Computed values

Formula & Symmetry & System & Functional & Density of states within about 0.4 eV of the Fermi energy [states/eV per atom] \\
\hline
AuCu$_{4}$ & C2/m & neutral copper vacancy (VCu), supercell of 30 atoms & r²SCAN+D3(BJ) & 0.279 \\